Computed values

Calculations on B2 ruthenium aluminide with r²SCAN yield a lowest principal value of ρe-ph at 300 K from r2SCAN with any correction for spin-orbit interaction of 6.77 uOhm cm.

With r²SCAN, we obtain for Ho₂GaSe (Cmcm) a lowest principal value of ρe-ph at 300 K from r2SCAN with any correction for spin-orbit interaction of 25.01 uOhm cm.

Calculations on KNa₈In₄ (I4/mmm) with r²SCAN yield a lowest principal value of ρe-ph at 300 K from r2SCAN with any correction for spin-orbit interaction of 8.83 uOhm cm.

Calculations on Zr3N2 (R-3c) with r²SCAN yield a lowest principal value of ρe-ph at 300 K from r2SCAN with any correction for spin-orbit interaction of 30.88 uOhm cm.

With r²SCAN, we obtain for Sc₂GaGe (Amm2) a lowest principal value of ρe-ph at 300 K from r2SCAN with any correction for spin-orbit interaction of 15.20 uOhm cm.

With r²SCAN, we obtain for vanadium aluminum carbide MAX phase (P6₃/mmc) a lowest principal value of ρe-ph at 300 K from r2SCAN with any correction for spin-orbit interaction of 13.79 uOhm cm.

Calculations on V₃Mo₂Ru (Cmmm) with r²SCAN yield a lowest principal value of ρe-ph at 300 K from r2SCAN with any correction for spin-orbit interaction of 9.85 uOhm cm.

Calculations on Nb₃C (Pmmn) with r²SCAN yield a lowest principal value of ρe-ph at 300 K from r2SCAN with any correction for spin-orbit interaction of 22.78 uOhm cm.

Calculations on Sc₃Ni₂Si₃ (Cmcm) with r²SCAN yield a lowest principal value of ρe-ph at 300 K from r2SCAN with any correction for spin-orbit interaction of 33.77 uOhm cm.

Calculations on Sc₄Ni₇Si₆ (Im3̄m) with r²SCAN yield a lowest principal value of ρe-ph at 300 K from r2SCAN with any correction for spin-orbit interaction of 108.56 uOhm cm.

Calculations on ScTcGe (P6̄2m) (spin-orbit: if heavy) with r²SCAN yield a lowest principal value of ρe-ph at 300 K from r2SCAN with any correction for spin-orbit interaction of 134.25 uOhm cm, a resistivity anisotropy ρ_max/ρ_min (r2SCAN, with any spin-orbit correction) of 1.35, a phonon-limited resistivity at 77 K from the Ziman formula (r2SCAN, including any spin-orbit correction) of 20.64 uOhm cm, a d ln ρe-ph/dT at T = 300 K (r2SCAN, SOC-corrected where applicable) of 0.369 % per K, an electron transport relaxation time τtr at 300 K (Drude model, r2SCAN, incl. any SOC correction) of 8.0 fs and a r2SCAN plasma frequency of 2.04 eV.

Calculations on ZrB₁₂ (zirconium dodecaboride) (Fm3̄m) with r²SCAN yield a lowest principal value of ρe-ph at 300 K from r2SCAN with any correction for spin-orbit interaction of 19.95 uOhm cm.

Calculations on Sc₃AlN₂ (P6₃/mmc) with r²SCAN yield a lowest principal value of ρe-ph at 300 K from r2SCAN with any correction for spin-orbit interaction of 20.96 uOhm cm.

Calculations on Sc₅GeS₅ (C2/m) with r²SCAN yield a lowest principal value of ρe-ph at 300 K from r2SCAN with any correction for spin-orbit interaction of 23.55 uOhm cm.

With r²SCAN, we obtain for Zr₂TiC₂ (C2/m) a lowest principal value of ρe-ph at 300 K from r2SCAN with any correction for spin-orbit interaction of 19.62 uOhm cm.

Calculations on Zr3Nb2Si3 (P63/mcm) with r²SCAN yield a lowest principal value of ρe-ph at 300 K from r2SCAN with any correction for spin-orbit interaction of 35.86 uOhm cm.